First-principles data

At the DFT (r2SCAN) level, monoclinic Ti6Si2BC in C2/m ((001) in-plane biaxial strain of +2%) shows a density of electronic states g(E) within roughly 0.2 eV on either side of the Fermi level of 0.629 states/eV per atom, an E_strain of 9.806 meV atom⁻¹ and an average in-plane normal stress (+ tensile, − compressive) of 5.612 GPa.
According to MGGAC, orthorhombic BaIrO2 in Cmcm ((010) in-plane biaxial strain of -1%) has a density of electronic states g(E) within roughly 0.2 eV on either side of the Fermi level of 0.390 states/eV per atom.
According to DFT (LDA), cubic zirconium(III) nitride (+2.25% shear deformation between [001] and [110]) has a density of electronic states g(E) within roughly 0.2 eV on either side of the Fermi level of 0.312 states/eV per atom, a mean carrier speed at the Fermi energy of 10.60 10⁵ m/s, an E_strain of 1.841 meV atom⁻¹ and a shearing stress of 2.498 GPa.
At the hybrid DFT (HSE06) level, trigonal Pt2Co3Si4 in P3m1 shows a density of electronic states g(E) within roughly 0.2 eV on either side of the Fermi level of 0.409 states/eV per atom.